Compound, Symmetry, Functional, Result
Hf3Zn4Al2, C2/m, r2SCAN meta-GGA, unscreened plasma energy of free electrons 4.03 eV; least unscreened plasma energy over polarisations 3.28 eV; lowest plasmon 16.38 eV; sunlight absorbed by an opaque piece 48 %; daylight through a 10 nm film 28 %; width of hyperbolic range 0.00 eV
Sn₃InAg₄La₂, #115, r2SCAN meta-GGA, unscreened plasma energy of free electrons 3.87 eV; least unscreened plasma energy over polarisations 2.91 eV; lowest plasmon 11.67 eV; plasmonic quality −ε1/ε2 at 633 nm 0.06; sunlight absorbed by an opaque piece 43 %; daylight through a 10 nm film 26 %
Ga₃Ni₂Fe, #123, r2SCAN meta-GGA, unscreened plasma energy of free electrons 4.12 eV; lowest plasmon 17.50 eV; plasmonic quality −ε1/ε2 at 633 nm 0.04; sunlight absorbed by an opaque piece 42 %; daylight through a 10 nm film 28 %; mean interband ε2 from 800 to 2500 nm 39
Rh2ZnGa, Pmma, r2SCAN meta-GGA, unscreened plasma energy of free electrons 5.66 eV; least unscreened plasma energy over polarisations 5.46 eV; lowest plasmon 19.05 eV; sunlight absorbed by an opaque piece 43 %; daylight through a 10 nm film 26 %; width of hyperbolic range 0.00 eV
Al₃Cu₂NiScY₂, #38, r2SCAN meta-GGA, unscreened plasma energy of free electrons 3.91 eV; least unscreened plasma energy over polarisations 3.14 eV; lowest plasmon 14.59 eV; plasmonic quality −ε1/ε2 at 633 nm 0.02; sunlight absorbed by an opaque piece 42 %; daylight through a 10 nm film 26 %
ScIrPdSn, F-43m, r2SCAN meta-GGA, unscreened plasma energy of free electrons 5.22 eV; lowest plasmon 13.72 eV; sunlight absorbed by an opaque piece 46 %; daylight through a 10 nm film 35 %; mean interband ε2 from 800 to 2500 nm 27
YNiC2, Amm2, r2SCAN meta-GGA, unscreened plasma energy of free electrons 3.22 eV; least unscreened plasma energy over polarisations 1.89 eV; lowest plasmon 15.72 eV; interband onset 0.40 eV; sunlight absorbed by an opaque piece 58 %; daylight through a 10 nm film 35 %
Sn₂Au₂La₃, #12, r2SCAN meta-GGA, unscreened plasma energy of free electrons 2.59 eV; least unscreened plasma energy over polarisations 2.12 eV; lowest plasmon 12.09 eV; sunlight absorbed by an opaque piece 49 %; daylight through a 10 nm film 33 %; width of hyperbolic range 0.00 eV
Th5Sc3, P4/mmm, r2SCAN meta-GGA, unscreened plasma energy of free electrons 3.54 eV; least unscreened plasma energy over polarisations 2.86 eV; lowest plasmon 12.40 eV; plasmonic quality −ε1/ε2 at 633 nm 0.55; sunlight absorbed by an opaque piece 26 %; daylight through a 10 nm film 12 %
Nb2Ga3Al4, C2/m, r2SCAN meta-GGA, unscreened plasma energy of free electrons 2.70 eV; least unscreened plasma energy over polarisations 2.56 eV; lowest plasmon 16.96 eV; sunlight absorbed by an opaque piece 47 %; daylight through a 10 nm film 14 %; width of hyperbolic range 0.00 eV
Al₄PtNiCo₂, #166, r2SCAN meta-GGA, unscreened plasma energy of free electrons 5.85 eV; least unscreened plasma energy over polarisations 5.75 eV; lowest plasmon 19.90 eV; sunlight absorbed by an opaque piece 45 %; daylight through a 10 nm film 36 %; width of hyperbolic range 0.00 eV
Ga₅Ag, #65, r2SCAN meta-GGA, unscreened plasma energy of free electrons 10.05 eV; least unscreened plasma energy over polarisations 9.67 eV; lowest plasmon 13.59 eV; plasmonic quality −ε1/ε2 at 633 nm 2.1; sunlight absorbed by an opaque piece 11 %; daylight through a 10 nm film 10 %
Zn₂Cu₄La, #139, r2SCAN meta-GGA, unscreened plasma energy of free electrons 4.96 eV; least unscreened plasma energy over polarisations 4.75 eV; lowest plasmon 12.74 eV; plasmonic quality −ε1/ε2 at 633 nm 0.39; sunlight absorbed by an opaque piece 36 %; daylight through a 10 nm film 26 %
W₃V₃Si₂, #155, r2SCAN meta-GGA, unscreened plasma energy of free electrons 3.33 eV; lowest plasmon 22.16 eV; sunlight absorbed by an opaque piece 40 %; daylight through a 10 nm film 13 %; width of hyperbolic range 0.00 eV; mean interband ε2 from 800 to 2500 nm 46
Cu₂Sr₃Si₄, #12, r2SCAN meta-GGA, unscreened plasma energy of free electrons 3.29 eV; least unscreened plasma energy over polarisations 1.79 eV; lowest plasmon 12.96 eV; sunlight absorbed by an opaque piece 58 %; daylight through a 10 nm film 44 %; width of hyperbolic range 0.00 eV
Al₂AuMn, #123, r2SCAN meta-GGA, unscreened plasma energy of free electrons 4.66 eV; least unscreened plasma energy over polarisations 4.43 eV; lowest plasmon 17.15 eV; plasmonic quality −ε1/ε2 at 633 nm 0.21; sunlight absorbed by an opaque piece 36 %; daylight through a 10 nm film 20 %